shorted FeCAP made of (111)-oriented Pca21 Hf₀.₅Zr₀.₅O₂ and Ru(0001) electrodes, 6 cation planes thick, ordered alloy, hcp Ru strained to fit the film, abrupt single-domain model, polarization counted from cubic fluorite, polarized from bottom to top, with one added H atom just above cation plane 5 from the bottom (by its place in the cubic fluorite), one per 45 Å², neutral cell
functional: PBEsol on r2SCAN+rVV10 geometries
remark: not checked against measurements
formation energy of the added H (relative to H2 at 0 K, uncorrected): 0.36 eV